With harmonic transition-state theory on r2SCAN+rVV10//rev-vdW-DF2, we obtain for HCOOH* dissociation to CHOH* and O* on the Ru(0001) surface at a Cp precoverage of 1.3 nm⁻² (surface cell area 1.59 nm²) (remark: the same calculation in rev-vdW-DF2 missed its lab check on clean surfaces' barriers) a log10 k_fwd (s⁻¹) at 200 °C of 3.7, a log10 k_fwd (s⁻¹) at 300 °C of 5.2 and a log10 k_fwd (s⁻¹) at 400 °C of 6.2.